Simulation summary

Ti8CO3 [C2/m]
functional: r²SCAN
absorption cross section per unit volume of a small sphere in water from 400 to 700 nm: 15 μm²/μm³
absorption cross section per unit volume of a small sphere in water from 700 to 1350 nm: 4.9 μm²/μm³

Sr2ZnGe3 [Fmmm]
functional: r²SCAN
absorption cross section per unit volume of a small sphere in water from 400 to 700 nm: 13 μm²/μm³
absorption cross section per unit volume of a small sphere in water from 700 to 1350 nm: 9.8 μm²/μm³